{"compound": "single Zr-for-Rh substitution in the uppermost atomic plane of Rh(100)", "method": "rev-vdW-DF2", "height of Zr relative to the top atomic plane of the clean surface [angstrom]": 0.27, "Zr offset from the lattice site [angstrom]": 0.27, "minimum Zr–Rh interatomic distance [angstrom]": 2.74, "Bader charge on Zr [e]": 1.48, "largest shift in a host atom's position [angstrom]": 0.04}
{"compound": "loss of one Cl atom from adsorbed MoCl₅ to the Mo(321) surface, leaving MoCl₄* and Cl*, at an aluminum precoverage of 5.4 atoms per nm²", "system": "A = 1.11 nm²", "method": "RPBE//rev-vdW-DF2", "remark": "it may split as it lands; the top lies below the separated reactants or products", "E_a from the adsorbed reactant [eV]": -0.05}
{"compound": "C dangling bond (backed by three Si) with added H near the interface of nitrided SiO2 on 4H-SiC(11-20)", "system": "0.8 Å deep in the 4H-SiC, measured from interface 1", "method": "r²SCAN", "remark": "one site in one model; a lower structure may be missing; the same calculation in HSE06 missed its lab check", "binding energy of H (positive for bound) referenced to the H interstitial 6.8 Å deep in 4H-SiC, E_F at the valence-band maximum of 4H-SiC [eV]": 3.17, "binding energy (positive if bound) relative to interstitial H 6.8 Å into the 4H-SiC, Fermi level at mid-gap of 4H-SiC [eV]": 4.39, "binding energy (positive if bound) relative to interstitial H 6.8 Å into the 4H-SiC, Fermi level at the CBM of 4H-SiC [eV]": 1.96}
{"compound": "clean Nb(110) surface after uptake of 3.3 Br atoms/nm²", "system": "removal of one surface atom as NbBr3(g), cell area 0.92 nm²", "method": "RPBE//r2SCAN+rVV10", "remark": "not checked against measurements; an upper bound", "ΔE_removal at the most favorable site found, with any ligands drawn from the surface [eV]": 7.33}
{"compound": "amorphous phase of In-Ga-Zn-O with 3:1:1 cation stoichiometry", "system": "O atom (bonded to 3 In and 1 Ga; 2.77 Å from the defect) at interstitial H (charge -1; as H on metal; nearest metals Zn at 1.6 Å, In at 2.3 Å, In at 2.6 Å, Zn at 3.7 Å and Ga at 3.7 Å)", "method": "HSE06 on r2SCAN geometries", "remark": "such values missed their lab check; a learned potential made the glass; usually not the lowest form at this charge; includes a lasting rearrangement of the glass", "¹⁷O NMR quadrupolar coupling parameter C_Q [MHz]": -1.86}
{"compound": "wurtzite GaN", "system": "(Al_Ga–V_Ga) defect complex, net magnetization 2 μB (q = -1), 1 μB (q = -2)", "method": "HSE06 + one-dimensional multiphonon theory", "remark": "the carrier changes its orbital on the way; from an extrapolated curve; other routes probably dominate; such values missed their lab check badly, and real capture can be far faster", "direct MPE hole capture cross section at 300 K (initial charge -2) [cm²]": 2.5e-21, "direct MPE hole capture cross section at 150 K (initial charge -2) [cm²]": 1.2e-21, "direct MPE hole capture cross section at 450 K (initial charge -2) [cm²]": 1.1e-20, "direct multiphonon hole capture coefficient at 300 K for the defect in charge state -2 [cm³/s]": 2.6e-14, "E_a(σ_p) near 300 K, q = -2 before capture [eV]": 0.07}
{"compound": "Nb ad-cluster of 6 atoms on Ag(111)", "system": "most stable configuration found, no reaction with the surface", "method": "r2SCAN+rVV10", "remark": "this method missed its lab check", "average adatom–adatom binding energy per atom of the cluster, isolated-adatom reference (positive = attractive) [eV]": 2.29, "energy required to detach a single atom from the cluster onto the bare surface as an isolated adatom [eV]": 2.72, "per-atom energy with the bulk metal as zero [eV]": 1.91, "average binding energy per atom of the supported cluster, free-atom reference (positive = bound) [eV]": 4.85, "reaction energy for dissociation into adsorbed fragments of 4 and 2 atoms [eV]": 2.38, "reaction energy for dissociation into adsorbed fragments of 3 and 3 atoms [eV]": 2.84}
{"compound": "hydroxylated α-cristobalite SiO₂(101) (single silanols, 4.9 OH/nm²)", "system": "reaction O-Ta(NMe2)3(OH)* + H2O → O-Ta(NMe2)2(OH)2* + HNMe2 (co-reactant's ligand exchange; following O-H* + Ta(NMe2)5 → O-Ta(NMe2)4* + HNMe2 and then O-Ta(NMe2)4* + H2O → O-Ta(NMe2)3(OH)* + HNMe2; the grafted Ta is bonded to one O of the surface), simulation cell of area 1.63 nm²", "method": "HSE06-D3(BJ)//r2SCAN+rVV10", "lowest unoccupied energy level of the product slab with respect to vacuum, without any gaseous by-product [eV]": -1.70}
{"compound": "GaSb", "space_group": "No. 216", "system": "(111) biaxial tension, equal in-plane strains, zero out-of-plane normal stress", "method": "r²SCAN", "average biaxial true stress at 24% equibiaxial strain [GPa]": 9.20, "average biaxial true stress at 26% equibiaxial strain [GPa]": 8.96}
{"compound": "WC", "space_group": "No. 187", "system": "point defect Arᵢ, another low-energy configuration, substitutional Ar on the C sublattice with the ejected C left off-lattice, Ar with 6 W and 3 C neighbors and 0.43 Å from the closest C site of the perfect crystal", "method": "r²SCAN", "lowest of the three local vibrational mode energies of Ar (host atoms fixed) [meV]": 29, "ħω_2 of Ar in the frozen host (ω_1 ≤ ω_2 ≤ ω_3) [meV]": 53, "vibrational quantum hν of Ar in a rigid host (stiffest of three modes) [meV]": 65}
{"compound": "reaction SiH4* → SiH3* + H* on Si-terminated IrSi(011) (axes b < a < c) precovered with 4.4 PF3 per nm²", "system": "A = 1.57 nm²", "method": "optB88-vdW//rev-vdW-DF2", "remark": "the same calculation in rev-vdW-DF2 missed its lab check on clean surfaces' barriers; an adsorbed state may be short-lived; the saddle is mainly another motion than the bond's breaking", "reverse activation barrier from the separately adsorbed products [eV]": 0.58}
{"compound": "gaseous RhCp(NMe3)", "system": "name: (cyclopentadienyl)(trimethylamine)rhodium", "method": "binary-encounter-Bethe (BEB) theory on G0W0 levels//ωB97X-D3(BJ)", "remark": "not checked against measurements", "total electron-impact ionization cross section at 50 eV [Å²]": 32.9, "total electron-impact ionization cross section at 70 eV [Å²]": 34.2, "total electron-impact ionization cross section at 100 eV [Å²]": 32.9, "total electron-impact ionization cross section at 200 eV [Å²]": 26.0, "total electron-impact ionization cross section at 500 eV [Å²]": 15.2, "total electron-impact ionization cross section at 1000 eV [Å²]": 9.19}
{"compound": "Ga₂O₃ in the amorphous phase", "system": "O atom (bonded to 3 Ga; 2.64 Å from the defect) at interstitial H (charge +1; as a hydroxyl; nearest metals Ga at 2.3 Å, Ga at 2.3 Å, Ga at 2.5 Å, Ga at 2.5 Å and Ga at 3.1 Å)", "method": "r²SCAN", "remark": "such values missed their lab check; a learned potential made the glass", "¹⁷O NMR quadrupolar coupling parameter C_Q [MHz]": 5.84, "electric field gradient asymmetry parameter": 0.39}
{"compound": "hafnon (HfSiO₄)", "system": "point defect Ni_Hf, net magnetization 2 μB (q = -2), 1 μB (q = -3)", "method": "HISS", "remark": "such values missed their lab check", "vertical photoionization energy for electron emission from charge state -3 [eV]": 2.05, "vertical optical emission energy, defect to valence band, charge -3 before capture [eV]": 6.16}
{"compound": "low-density a-InGaZnO₄ (ρ = 5.53 g/cm³)", "system": "Ga atom (neighbours O at 1.84, 1.84 and 1.89 Å; H at 1.60 Å; nearest metal Ga at 3.07 Å; 1.6 Å from the defect) at an O vacancy holding one H (charge 0; as H on metal; the missing O was bonded to 1 In, 1 Ga and 1 Zn; nearest metals Ga at 1.7 Å, Zn at 2.2 Å, In at 2.3 Å, Ga at 2.8 Å and Ga at 3.3 Å)", "method": "r²SCAN", "remark": "not checked against measurements; a learned potential made the glass; it may ionize in a larger cell; this method's Ga and In couplings were 30 to 70% too small in two measured radicals; the isotropic part lacks core polarization; this form is never the stable one in HSE06", "⁶⁹Ga Fermi-contact hyperfine constant [MHz]": 273, "smallest-magnitude principal component of the ⁶⁹Ga HFC tensor [MHz]": 260, "principal value of A(⁶⁹Ga) with the second-largest magnitude [MHz]": 260, "largest-magnitude ⁶⁹Ga A-tensor principal component [MHz]": 298}
{"compound": "Al on Ga's site near the interface of amorphous Al2O3 on amorphous InGaZnO4", "system": "2.2 Å into the amorphous InGaZnO4 from interface 1, at a site bonded to 5 O", "method": "r²SCAN", "remark": "one site in one model; includes a wider rearrangement of the stack; involves a charge at which the stack's own anions bond to each other; the same calculation in HSE06 missed its lab check", "(+2/0) charge transition level above the VBM of amorphous InGaZnO₄ [eV]": 0.44}
{"compound": "oxygen vacancy (V_O) in amorphous indium yttrium oxide with In:Y = 5:1", "system": "mean across sites", "method": "HISS", "remark": "a learned potential made the glass; not checked against measurements; some of its traps are shallow in r2SCAN, and may ionise in a larger cell; leaves out sites that trap nothing; at some sites another trap is over 1 eV lower", "charge-state transition level (+2/0) under the CBM [eV]": -0.14, "(+2/0) charge transition level below the conduction band minimum, after any downhill hop in each charge state [eV]": -0.24, "depth of the +2/0 charge-transition level below the conduction-band minimum, same site for both charge states [eV]": 0.22}
{"compound": "regular Ge-Ge bond with added NH near the interface of nitrided GeO2 on Ge(001)", "system": "1.1 angstroms inside the germanium from interface 2", "method": "r²SCAN", "remark": "one site in one model; shallow levels aren't counted; a lower structure may be missing; the defect moves or rebonds away from this site", "most stable charge state over the full Ge bandgap [e]": 0.00}
{"compound": "HCOOH* → COOH* + H* step on the (0001) facet of Ru precovered with 1.3 DMPD per nm²", "system": "1.59 nm² cell, dmpd: 2,4-dimethylpentadienyl", "method": "rev-vdW-DF2", "remark": "the saddle has no imaginary mode on a rigid slab", "length of the breaking C-H bond in the transition state [angstrom]": 1.17, "net Bader charge of the adsorbate at the transition state [e]": -0.53, "E_ZPE(TS) − E_ZPE(IS) [eV]": -0.07}
{"compound": "the gas-phase ligand exchange Ga(C2H5)(CH3)2 + Zn(C2H5)2 → Ga(C2H5)2(CH3) + Zn(C2H5)(CH3)", "method": "ωB97X-D3(BJ)", "length of the newly formed Ga–C bond in the first product [angstrom]": 1.98, "Mayer's bond order for the new gallium-carbon bond in the first-listed product": 1.00, "net atomic charge of Ga in the first product by Hirshfeld partitioning [e]": 0.51, "Zn-C bond length in the second product (bond formed by the reaction) [angstrom]": 1.94, "Zn–C Mayer bond order in the second product (new bond)": 1.01, "charge on the zinc centre in the second product by Hirshfeld partitioning [e]": 0.48}
{"compound": "TaB₂", "space_group": "No. 191", "system": "interstitial carbon diffusion", "method": "RPBE on rescaled r2SCAN geometries", "remark": "not checked against measurements; the real crystal is probably full of vacancies, unlike this ideal one", "classical (001) in-plane migration barrier (no ZPE) [eV]": 0.62, "activation energy for migration in the (001) plane including r2SCAN zero-point energy [eV]": 0.58}
{"compound": "cubic Y₂O₃", "space_group": "No. 206", "system": "(F_O–Si_Y) defect complex, charge 0, C1 symmetry, local vibrational mode: the 3rd highest of 3", "method": "r²SCAN", "remark": "its lab check passed, but had no case like this", "harmonic vibrational wavenumber [cm^-1]": 706, "harmonic frequency with the defect's ²⁸Si replaced by ³⁰Si [cm^-1]": 701}
{"compound": "reaction Hf(N(CH3)2)CpN* → Hf(N(CH3)2)(Cp)* + N* on Hf/N-terminated HfN(100)", "method": "harmonic transition-state theory on r2SCAN+rVV10//rev-vdW-DF2", "remark": "the same calculation in rev-vdW-DF2 missed its lab check on barriers", "log10 of the forward rate constant in s⁻¹ at 200 °C": -15.0, "log10 of the forward rate constant in s⁻¹ at 300 °C": -10.1, "log10 of the forward rate constant in s⁻¹ at 400 °C": -6.7, "base-10 logarithm of the per-site reverse rate constant in s⁻¹ at 300 °C and unit coverages": 9.0}
{"compound": "cubic La₂O₃", "system": "point defect Taᵢ", "method": "r²SCAN", "nearest-neighbour Ta–O distance, charge state +5 [angstrom]": 2.00, "nearest-neighbour Ta–O distance, charge state +4 [angstrom]": 2.01, "nearest-neighbour Ta–O distance, charge state +3 [angstrom]": 2.14, "nearest-neighbour Ta–O distance, charge state +2 [angstrom]": 2.25, "nearest-neighbour Ta–O distance, charge state +1 [angstrom]": 2.27, "nearest-neighbour Ta–O distance, charge state 0 [angstrom]": 2.31}
{"compound": "a-SiO_x with x = 1.75 (simulation cell: Si₄₀O₇₀)", "system": "reaction Si-Si + HCl → Si-Cl + H-Si of one molecule with one Si-Si bond, product, at a typical 2.34 Å Si–Si bond, attacked Si bonded to 3 O and 1 Si, leaving Si to 3 O and 1 Si at 102°, 115° and 120° to the bond", "method": "r2SCAN+rVV10", "remark": "the glass is a bond-switching model", "attacked silicon to leaving silicon distance [angstrom]": 3.66, "internuclear distance r between the attacked silicon and the chlorine of the attacking molecule [angstrom]": 2.04, "Cl–H distance (Cl from the molecule, H the transferred atom) [angstrom]": 2.80, "distance between the leaving Si and the transferred H [angstrom]": 1.45}
{"compound": "the aqueous cleavage of the Si-Si bond of Si(OH)3-Si(SiH3)2GeH3 (a cluster model of SiGe) by F⁻", "system": "3 further explicit waters, etchant at 1 mol/L, associative path", "method": "r2SCAN-D4/SMD//B3LYP-D4", "remark": "this method missed its lab check", "maximum Gibbs energy rise from the reactants or any minimum to a later transition state at 25 °C [kJ mol⁻¹]": 36.7, "log10(k_Eyring/s⁻¹) per bond at 25 °C with 1 mol/L etchant": 6.4}
{"compound": "GaAs(110) whose top Ga and As atoms carry one OH and one H respectively", "system": "etch step *Ga + *AsH + HF(g) + NH3(g) → *Ga-F + *AsH-H + NH3(g) (HF splitting its H-F bond over Ga and AsH, with NH3 as the proton's relay), cell area 1.35 nm²", "method": "HSE06-D3(BJ)//r2SCAN+rVV10", "remark": "not checked against measurements; an adsorbed atom ends beneath the surface; the surface is metastable, as it has a lower form", "minimum ΔE_rxn over the sites sampled (separated reactants → separated products) [eV]": 0.11}
{"compound": "ferroelectric Pca21-phase ZrO₂ with uncompensated V_O (1.56% of O sites)", "system": "(001) film at -2% biaxial strain, Zr32O63 cell, lowest unconstrained path found for polarization reversal in 32 formula units", "method": "DFT-LDA", "remark": "not checked against measurements; the path passes a structure below both polar states; a path that begins at a vacancy wasn't tried", "polarisation switching barrier [meV per formula unit]": 28.9}
{"compound": "B1 PbS", "system": "point defect Sb_Pb, each chemical potential set to the energy per atom of the pure element", "method": "r2SCAN+rVV10 with HSE06 band edges", "remark": "not checked against measurements", "defect formation enthalpy with the Fermi energy at midgap [eV]": 1.10, "defect charge state q (E_F at midgap) [e]": 1}
{"compound": "NiCp2 adsorbed on Si(111), with one H on each top Si atom", "system": "non-dissociative adsorption, θ = 0.87 nm⁻²", "method": "RPBE-D3//r2SCAN+rVV10", "remark": "not checked against measurements", "binding energy to the surface (negative if bound) [eV]": -0.39}
{"compound": "NiSi₂", "space_group": "No. 225", "system": "random substitution of silicon by fluorine, 5.8 defects per 100 lattice sites, i.e. 9% of the Si sublattice, static lattice, directionally averaged", "method": "PBEsol + Kubo-Greenwood", "remark": "many defects may have changed form on relaxing; not fully relaxed", "residual (zero-temperature) resistivity [μΩ·cm]": 134, "concentration-normalised residual resistivity of the defects [μΩ cm per % of sites]": 23}
{"compound": "ferroelectric Pca21-phase Hf₀.₅Zr₀.₅O₂ with uncompensated V_O (3.12% of O sites)", "system": "in-plane lattice fixed to the polar phase's (111) plane at +2% biaxial strain, most stable orientation of this phase, one Hf₁₆Zr₁₆O₆₂ special quasirandom structure", "method": "r2SCAN+rVV10", "volume per cation site [Å3]": 34.16, "mean in-plane stress (tensile positive) [GPa]": 6.8}